polar orthorhombic (Pca21) Hf0.5Zr0.5O2 with N on 1.56% of the anion sites and F on 1.56% of the anion sites, stress-free, one quasi-random Hf16Zr16O62NF cell / r2SCAN+rVV10 / average Bader charge of N -1.70 e